1. Sc2Cu3In2 (#166): PBEsol C33 112.7 GPa, C44 20.34 GPa, Poisson's ratio (Voigt–Reuss–Hill average) 0.367, polycrystalline longitudinal sound velocity 4.174 km s⁻¹, polycrystalline shear wave velocity 1.914 km s⁻¹, elastic Debye temperature θ_D 245.6 K
2. NiCuIn4 (#123): LDA E_f -0.1 eV atom⁻¹
3. Ti2VWN2 (#99): LDA E_f -0.8 eV atom⁻¹
4. TaRu2Cu (I-4m2): PBEsol direction-averaged ρλ 9.149 10⁻¹⁶ Ω m², ab-plane ρ × λ 8.118 10⁻¹⁶ Ω m², bulk resistivity × MFP, c direction 12.26 10⁻¹⁶ Ω m², Poisson's ratio (Voigt–Reuss–Hill average) 0.338, polycrystalline longitudinal sound velocity 5.421 km s⁻¹, polycrystalline shear wave velocity 2.682 km s⁻¹
5. L12 TiNi3 (#221): PET-OMat-S (machine-learned potential) minimum optical phonon frequency ω_min at the Γ point (imaginary modes negative) 199.7 cm^-1
6. BaAuZn2Si (I4mm): HSEsol theoretical bandgap energy 0.0 eV
7. W2TiMoSi4 (#6): MACE-MPA-0 (machine-learned potential) G_Hill 76.85 GPa, VRH-averaged elastic modulus E 204.2 GPa, Poisson's ratio (Voigt–Reuss–Hill average) 0.329, polycrystalline longitudinal sound velocity 5.773 km s⁻¹, polycrystalline shear wave velocity 2.916 km s⁻¹, elastic Debye temperature θ_D 400.8 K
8. WV2C2 (#166), constrained to the TiV2C2 lattice: HSE06 (remark: without LO-TO splitting) highest optical phonon frequency at Γ 663 cm^-1
9. InGa3P4 (#6): PBE0 minimum optical phonon frequency ω_min at the Γ point (imaginary modes negative) 64.46 cm^-1
10. Y4AsBiSb2 (#65), (001) plane strained biaxially by -3.6%, remaining dimensions unchanged: OFR2 electronic density of states near the Fermi level (within about 0.2 eV) 0.139 states/eV per atom, elastic strain energy 42.26 meV/atom, mean in-plane stress (negative in compression) -7.024 GPa
11. NaAlS2 (#166): MACE-MPA-0 (machine-learned potential) G_Hill 38.76 GPa, VRH-averaged elastic modulus E 95.67 GPa, C11 139.8 GPa, C12 49.46 GPa, C13 20.93 GPa, C33 95.46 GPa
12. WTiRu6 (#187): HSEsol volume 14 A^3/atom
13. Ca2NF (I41/amd): r2SCAN volume 15 A^3/atom
14. Si2Sb2TeSe5 (#1), at 3 GPa: GLLB-SC theoretical bandgap energy 0.8 eV
15. BaCaH2N2 (#109): LDA electron band mass 0.30 m₀
16. CuPSe (Pnma): HSE06 (remark: doubtful: it includes the strain energy of another functional's geometry) E_f -0.2 eV atom⁻¹
17. SnPbSi6 (#111): HSE06 theoretical min. direct gap 0.336 eV, hole effective mass m_h* harmonically averaged over directions 0.149 m₀
18. BaZrN2 (#122): r2SCAN+rVV10 (remark: doubtful) electron band mass 0.87 m₀
19. SrThCl6 (#148): PBEsol+SOC theoretical min. direct gap 4.508 eV
20. TiZr2MoN4 (#156): PET-OMat-S (machine-learned potential) E_f -1.1 eV atom⁻¹
21. ScAlPAs (#160), ε_biax = +1% in the (11-20) plane: r2SCAN (remark: without LO-TO splitting) highest optical phonon frequency at Γ 415 cm^-1
22. Ti2WNi (#225): EAM (force field) bulk modulus 156 GPa
23. Li4AgAu3O4 (#12): r2SCAN hole effective mass m_h* harmonically averaged over directions 0.441 m₀, G_Hill 21.34 GPa, VRH-averaged elastic modulus E 58.43 GPa, Poisson's ratio (Voigt–Reuss–Hill average) 0.369, polycrystalline longitudinal sound velocity 3.427 km s⁻¹
24. PdPt2Sb2 (#166): r2SCAN minimum optical phonon frequency ω_min at the Γ point (imaginary modes negative) 67.89 cm^-1